DFT results

Calculations on CuPdSe4 [C2/m] with r2SCAN yield an orbital-resolved DOS at E_F for Cu 3d (eV⁻¹ per Cu atom) of 0.21, an orbital-resolved DOS at E_F for Pd 4d (eV⁻¹ per Pd atom) of 0.22 and an orbital-resolved DOS at E_F for Se 4p (eV⁻¹ per Se atom) of 0.41. Calculations on Ti4AuSiN2 [P-6m2] with r2SCAN yield an absorptive part of the interband relative permittivity at 0.5 eV of 55, an absorptive part of the interband relative permittivity at 0.75 eV of 56, an absorptive part of the interband relative permittivity at 1 eV of 56, an absorptive part of the interband relative permittivity at 1.25 eV of 40, an absorptive part of the interband relative permittivity at 1.5 eV of 30 and an absorptive part of the interband relative permittivity at 2 eV of 18.